Calculated properties

compound, space group, case, method, remark, result
tetragonal NdHf₃S₆, I4₁/amd, -, r²SCAN, -, formation energy -1.8 eV per atom
Th3P4-type Th₃Sb₄, -, "temperature: 600, carriers: electrons, doping: 19", r²SCAN, -, "ratio of the best axis's peak power factor with electrons at 600 K by AMSET to the worst axis's at that doping 1.0; peak figure of merit with electrons at 600 K for an assumed lattice 0.49; electrons' deformation potential 3.2 eV; electronic permittivity, as AMSET was given it 26.1; static permittivity, as AMSET was given it 36.4"
trigonal GaBCH₃F₃(112̄0) surface, P3̄m1, -, r²SCAN+D4, perhaps lowered by a distortion, surface energy 0.0 J/m²
tetragonal In₆Ga₄Te₂₅, P4/m, -, r²SCAN+rVV10, -, bulk modulus 23 GPa